Within r2SCAN+D3(BJ), neutral Sn$_{\mathrm{Pt}}$ in Sn$_3$Pt$_2$S$_{10}$ [No. 164] (45-atom cell) is found to have a mean outward NN displacement Δr around the defect of 0.160 Å and a max. displacement of host atoms of 0.199 Å. Within r2SCAN meta-GGA, neutral Vac$_{\mathrm{Li}}$ in LiCu$_3$MnSe$_4$ [No. 215] (36-atom cell) is found to have a mean outward NN displacement Δr around the defect of -0.043 Å and a max. displacement of host atoms of 0.054 Å.